Task: estimate the vdW-DF-cx result for In3B2P5 (space group R-3m, No. 166).
Answer: density of states within about 0.2 eV of the Fermi energy 0.351 states/eV per atom

Q: What does rev-vdW-DF2 give for Si2C3 (space group R3m, No. 160) (at 6 GPa)?
A: The atomic volume is 9.5 Å^3/atom.

Task: estimate the PBEsol result for SrCu3O4 (space group Pm-3n).
Answer: atomic volume 11.3 Å^3/atom

Q: What does PBEsol give for Fe8Al2Si (space group C2/m) (spins alternating (010) planes)?
A: The atomic volume is 10.9 Å^3/atom.